Q: What does rev-vdW-DF2 give for H adatom on a freestanding TiS3 monolayer (remark: depends on the cell's size; a carrier spreads over the cell; the same atoms are lower as another defect; such values missed their lab check)?
A: The (+1/0) charge transition level above the VBM is 0.02 eV, the (+1/0) charge transition level below the CBM is 0.27 eV and the charge-state transition energy E(+1/0) on the absolute vacuum scale is -5.56 eV.